First-principles data

At the B3LYP-D4/C-PCM with no outer waters level, the uncharged aqueous species [Mn(H2PO4)2(H2O)4] (octahedral, sextet, ligand bound by 2 phosphoryl O, protonated at phosphoryl O ×4; ligand, in any protonation state: phosphate) shows a highest harmonic wavenumber of 3831 cm-1. According to PBEsol on rescaled r2SCAN geometries, a suspended (100)-oriented film, 0.64 nm in thickness, of ditungsten nitride (I41/amd) (3 atomic layers, 300 K, current along [010]) (remark: not checked against measurements) has a ballistic conductance per width of 5.79 G₀/nm, a ballistic conductance per cross-sectional area of 0.699 ×10¹⁵ S/m², a ratio to the bulk's ballistic conductance per area of 0.763 and a ratio to the bulk's conductivity (at the same constant relaxation time) of 0.655. At the TASK on r2SCAN geometries level, rutile GeO2 (P42/mnm) with Ta at 2.08% of the Ge positions and a dopant density of 7.5 × 10²⁰ /cm³ (periodic array of neutral dopants, at the undoped r2SCAN lattice, no spin-orbit coupling) (remark: not checked against measurements) shows a share of the conduction band edge on Ta of 4.6 % and a spin splitting of the conduction band edge (minority minus majority) of -0.004 eV. According to PBEsol on r2SCAN geometries, a substitutional scandium dopant (ScMo) in molybdenum (Im-3m) (remark: not checked against measurements) has a solution energy (against bulk Sc) of -0.17 eV.